DFT results

c-In2O3, N_O–Zn_In pair, S = 1/2 center of charge -1 and roughly C1 symmetry, on the In site coordinated by 6 O at 2.19 Å on average
functional: r2SCAN on HSE06 geometries
N↑ − N↓ summed over all In atoms: -0.02 electrons
N↑ − N↓ summed over all N atoms: 0.87 electrons
N↑ − N↓ summed over all O atoms: 0.13 electrons
N↑ − N↓ summed over all Zn atoms: 0.02 electrons